First-principles data

We ran rev-vdW-DF2 on CHNH<sub>2</sub>(ads) on CoAl(110) with Al/Co termination (remark: some starts fell apart, so it may be short-lived) and found that its net Bader charge on the adsorbate is -0.56 e, its work function change on adsorption (one adsorbate per 0.91 nm²) is -0.85 eV and its highest harmonic wavenumber of the adsorbate is 3385 cm-1.

We ran r2SCAN+rVV10 on thiophene adsorbed on amorphous Si2N2O with 1.7 NH2, 3.4 OH and 3.4 NH per nm² (non-dissociative adsorption, θ = 0.85 nm⁻²) (remark: one small patch, and a learned potential made the glass; the surface is metastable, as it has a lower form) and found that its net Bader charge on the adsorbate is 0.03 e and its vacuum level shift on adsorption is -0.01 eV.

We ran r2SCAN+rVV10 on NO adsorbate on a clean RuAl(110) substrate (non-dissociative adsorption, θ = 1.00 nm⁻²) (remark: at best metastable, as a reacted form is lower in r2SCAN+rVV10) and found that its net Bader charge on the adsorbate is -0.34 e, its work function change on adsorption is 0.05 eV and its magnitude of the adsorbate's Hirshfeld spin moment is 0.00 μB.

When HfCl<sub>4</sub> adsorbate on a clean AlN(10-10) substrate (non-dissociative adsorption, θ = 1.08 nm⁻²) is calculated with r2SCAN+rVV10, the net Bader charge on the adsorbate is -0.71 e and the vacuum level shift on adsorption is 0.25 eV.